Computed values

At the r2SCAN+rVV10 level, PdUCl$_6$ (palladium uranium chloride) (C2/m, No. 12) shows a Pd 4d electron count per atom (filled states) of 8.9, a centre of gravity of the occupied Pd 4d states with respect to the top of the valence band of -1.56 eV, a U 6d electron count per atom (filled states) of 2.4, a U 5f electron count per atom (filled states) of 2.8, a centre of gravity of the occupied U 5f states with respect to the top of the valence band of -1.60 eV and a Cl 3p electron count per atom (filled states) of 5.2.
According to r2SCAN+U, Mn$_2$Ba$_2$PO$_3$F$_7$ (P2$_1$/c, No. 14) has an O 2p electron count per atom (filled states) of 5.1, a centre of gravity of the occupied O 2p states with respect to the top of the valence band of -4.25 eV, a F 2p electron count per atom (filled states) of 5.8 and a centre of gravity of the occupied F 2p states with respect to the top of the valence band of -4.15 eV.